Computed values

gas-phase reaction MgEtCl → MgCl + Et by PBE0-D3(BJ) (remark: not checked against measurements) => bond dissociation enthalpy at 298 K 220.7 kJ/mol, reaction entropy at 298 K and 1 bar 159 J/(mol K)
the gas-phase reaction Pb(OH) → Pb + OH by PBE0-D3(BJ) (remark: not checked against measurements; spin-orbit coupling is treated only roughly) => bond dissociation enthalpy at 298 K 261.0 kJ/mol, reaction entropy at 298 K and 1 bar 91 J/(mol K)